Computed values

According to TM, Sr2RhAg (P4/mmm) has a formation energy of -0.06 eV atom⁻¹.

According to PBEsol, Hg5 Mg1 Se4 Te2 (P31m, No. 157) has an atomic volume of 30.2 A^3/atom.

According to r2SCAN, Al1 As2 Ga2 N1 (Imm2, No. 44) has an atomic volume of 18.0 A^3/atom.

At the LDA level, ruthenium monoboride (P63/mmc, No. 194) (remark: doubtful: it includes the strain energy of another functional's geometry) shows a formation energy of -0.26 eV atom⁻¹.

At the HISS level, YScSbAsO8 (I-4m2) shows a B0 of 158 GPa.

At the PBEsol level, HfTi2GeO8 (Immm) (remark: without LO-TO splitting) shows an ω_max(Γ) of 813 cm-1.

At the PBEsol level, LaCeTiAlO6 (R3) shows a formation energy of -3.27 eV atom⁻¹.

According to r2SCAN, V3 Zn1 (P4/mmm, No. 123) has an intrinsic resistivity at 300 K of 41.6 micro-ohm cm.

According to PET-MAD-S 1.6+D3(BJ) (machine-learned potential), La2 N4 W1 (Fddd, No. 70) has a formation energy of -1.48 eV atom⁻¹.

According to MS1, LuAlTa2O8 (Cmmm) has a directionally averaged hole effective mass (harmonic mean) of 2.869 m₀.

According to LDA, ordered In2.5Ga0.5S4 (I-4, No. 82) (-2% uniaxial strain along [110]) (remark: doubtful: the cell's symmetry or starting geometry may have kept it from a lower structure) has a density of electronic states g(E) within roughly 0.4 eV on either side of the Fermi level of 0.228 states/eV per atom.

According to r2SCAN, Sr2ZnO2ClBr (I4mm) has a low-frequency dielectric constant of 10.7.